Simulation summary

With hybrid DFT (HSE06), we obtain for Ba3SrGe2O6 (P-3m1, no. 164) ((10-10) in-plane biaxial strain of -1%) a calculated min. direct gap of 3.167 eV, an orientationally averaged effective hole mass (harmonic average) of 0.997 m₀, a ΔE vs. the undeformed cell of 0.657 meV atom⁻¹ and a mean in-plane stress (negative in compression) of -0.699 GPa.
With PBE0-1/3, we obtain for Bi3SbTe6 (R-3m, no. 166) (under 4 GPa pressure) a calculated min. direct gap of 1.266 eV.
With evGW0@r2SCAN, we obtain for AuAl3In2Se8 (P-4, no. 81) (lattice parameters set to AgAl3In2Se8 values) a calculated min. direct gap of 1.819 eV and a median energy of optical transitions of 6.267 eV.
Calculations on CF5NS2 (P-1, no. 2) with HSE06+D3 yield a calculated min. direct gap of 4.829 eV.
Calculations on ZrSiO4 (I41/amd) with hybrid DFT (HSE06) yield a calculated min. direct gap of 6.802 eV.
With non-SCC DFTB+LJ (tight binding), we obtain for C22H14N2 (P21/c, no. 14) a calculated min. direct gap of 2.559 eV.
Calculations on Na2AgTlF6 (R3, no. 146) with hybrid DFT (HSE06) yield a calculated min. direct gap of 2.980 eV.
Calculations on Cu3AsS3Se (Cm, no. 8) with hybrid DFT (HSE06) (remark: doubtful) yield a calculated min. direct gap of 0.680 eV.
Calculations on BaLa2Nb2O9 (I4/mmm, no. 139) (ε = +1% along [100], all other strain components zero) with hybrid DFT (HSE06) yield a calculated min. direct gap of 3.210 eV, a ΔE vs. the undeformed cell of 1.194 meV atom⁻¹ and a uniaxial stress (+ tensile, − compressive) of 3.075 GPa.
Calculations on Ba2CN2Cl2 (C2/m) with hybrid DFT (HSE06) yield a calculated min. direct gap of 5.479 eV.
With HSE06+D3(BJ), we obtain for TiPt2Se3Te3 (P31m) a calculated min. direct gap of 0.472 eV.
With hybrid DFT (HSE06), we obtain for Sr2In2Se5 (Ima2) a calculated min. direct gap of 0.829 eV.
Calculations on Rb2PbCd2Se4 (C2/m) (at 4 GPa) with hybrid DFT (HSE06) yield a calculated min. direct gap of 2.550 eV and a median energy of optical transitions of 5.403 eV.
Calculations on Sr3ZnO4 (Amm2, no. 38) (lattice parameters set to Ba3ZnO4 values) with hybrid DFT (HSE06) yield a calculated min. direct gap of 2.996 eV and a median energy of optical transitions of 8.827 eV.
Calculations on In5GaP5As (Pmm2, no. 25) with hybrid DFT (HSE06) yield a calculated min. direct gap of 1.247 eV.
With DFT (r2SCAN), we obtain for CdPb4Se3Te2 (Cm, no. 8) (lattice parameters set to CdHg4Se3Te2 values) a calculated min. direct gap of 1.146 eV.
With HSE06+D3(BJ), we obtain for Ga7AlTe3Se5 (P3m1, no. 156) a calculated min. direct gap of 1.374 eV and an orientationally averaged effective hole mass (harmonic average) of 0.325 m₀.
With HISS, we obtain for C5H5NSe3 (P-1) a calculated min. direct gap of 2.053 eV.
Calculations on NbV3O10 (P1) (at 1.5 GPa) with DFT (r2SCAN) yield a calculated min. direct gap of 1.725 eV.
Calculations on CuGaCl4 (I-4, no. 82) with evGW0@r2SCAN yield a calculated min. direct gap of 4.248 eV.
Calculations on SrAuS2 (C2/m, no. 12) with DFT (r2SCAN) yield a calculated min. direct gap of 1.239 eV.
With DFT (r2SCAN), we obtain for InGa5B2P8 (R3m, no. 160) (ε = +1.6% along [0001], all other strain components zero) a calculated min. direct gap of 0.262 eV.
With TM, we obtain for C2H4FNS (P-1, no. 2) (under 1 GPa pressure) a calculated min. direct gap of 3.067 eV.
With B3LYP, we obtain for Sr3MoO6 (C2/m, no. 12) (under uniaxial strain of -2.25% in the [010] direction) a calculated min. direct gap of 4.267 eV.